Simulation summary

Calculations on NaAgCdGeSe4 (I-4) with r²SCAN yield a CBM effective mass of 0.16 m₀.

With HSE, we obtain for ordered TiAuIn1.5Ga0.5 (Fmmm) a V/N of 18.4 Å3/atom.

Calculations on ScTa3Nb4 (P4/mmm) with GGA-PBEsol yield a crystal density of 11.06 g/cm3, a mean nearest-neighbour (NN) spacing of 2.839 Å, a cell parameter a of 4.662 Å, a unit cell dimension c of 6.625 Å and a Sc-site bond length averaged over the 8 nearest neighbours of 2.902 Å.

With HSE03, we obtain for ZrPdIn5 (P4/mmm) a calculated VBM–CBM gap of 0.00 eV.